Compound & Space group & System & Theory & Result \\
\hline
Ba$_2$Ag$_2$S$_2$Se & C2/m & +3% biaxial strain in the (001) plane, other dimensions held & DFT-HSE06 & theoretical minimum direct band gap 2.052 eV; energy relative to the unstrained structure 14.57 meV per atom; average in-plane stress (σ$_{xx}$ + σ$_{yy}$)/2 (tensile > 0) 2.527 GPa \\
ordered Sn$_{0.25}$Ge$_{0.75}$Se$_{0.25}$Te$_{0.75}$ & Pm & -1.5% biaxial strain in the (001) plane & r2SCAN+rVV10+SOC & theoretical energy gap 0.00 eV \\
In$_3$PAs$_2$ & I4/mmm & - & DFT-r2SCAN & formation energy -0.13 eV/atom \\
Mg$_2$YIr$_2$ & I4/mmm & on the lattice of Mg2YFe2 & r2SCAN+SOC & theoretical energy gap 0.00 eV \\